Calculated properties

compound & system & functional & remark & thickness-mode electromechanical coupling coefficient kt² [%] \\
\hline
wurtzite GaN with 25% Ca and 25% Zr on the cation sublattice & unstressed, disorder represented by a single Ga₂₄Ca₁₂Zr₁₂N₄₈ quasirandom cell & LDA & not checked against measurements & 26.8 \\